Computed values

| compound | space group | case | theory | remark | result |
|---|---|---|---|---|---|
| (11-20) rhombohedral ordered Mg0.2Cd0.8Se0.4Te0.6 surface | #160 | 6.7 Å film | DFT-r2SCAN | - | surface energy 0.33 J/m² |
| AgGaTe2 | I-42d | Be substituting for Ga, 1 in 8 | DFT-HSE06 | doubtful: it includes the strain energy of another functional's geometry | substitutional energy 0.95 eV |
| monoclinic Al4In3P2As5 | #8 | - | r2SCAN+D3(BJ)-ATM | - | E_f -0.51 eV per atom |
| HgZn2S3 | P21 | (110) surface, 3.8 Å film | r2SCAN+D3(BJ) | - | surface energy 0.43 J/m² |
| (100) tetragonal AlCuNi2 surface | #119 | 5.3 Å film | DFT-PBEsol | - | calculated band gap E_g 0.00 eV |
| (110) cubic RhKCs2Cl6 surface | #225 | 14.9 Å film | DFT (LDA) | - | valence band maximum below the vacuum level 5.47 eV |
| PdNb3 | - | film, in (010) orientation,, about 9 Å thick ({110} on the underlying cubic axes), with Zr for the outermost Nb | DFT-PBEsol | - | WF 4.14 eV |
| (101) tetragonal Sn4Ag surface | #125 | 4.4 Å film | DFT-r2SCAN | doubtful | density of states within about 0.2 eV of the Fermi energy 0.361 states/eV per atom |